First-principles data

crystal; space group; case; theory; result
Cu4Ni; P4_2/m; -; MACE-MPA-0 (machine-learned potential); volume 11.8 Å3/atom
CsAgCdS2; I-4m2; -; BLYP; incompressibility 22 GPa
ZnCdMg2S4; P3m1; +1.2% biaxial strain in the (0001) plane; MACE-MPA-0 (machine-learned potential); "E_strained − E_unstrained 2.057 meV/atom; avg. in-plane stress (+ = tension) 1.167 GPa"
Al2Fe3Mn; Cmmm; at 6 GPa; GGA-PBEsol; "electronic DOS in a window of about ±0.2 eV centered on the Fermi energy 1.025 states/eV per atom; spin polarization ratio near the Fermi energy 40.58 %; highest spin moment of any atom 1.557 μB"
Pb4S2SeTe; P3m1; -; GGA-PBEsol; C44 10.10 GPa
Au4Mo; C2/m; +1% biaxial strain in the (010) plane; PET-OMat-S (machine-learned potential); "E_strained − E_unstrained 0.829 meV/atom; avg. in-plane stress (+ = tension) 0.673 GPa"
PdMnN2; I-42d; on the lattice of MnNiN2; r²SCAN; "mean NN distance 1.785 Å; average Pd-site bond length (4 nearest neighbors) 1.999 Å"
Zn3BeS4; P-43m; -; DFT-LDA; CBM effective mass 0.25 m_0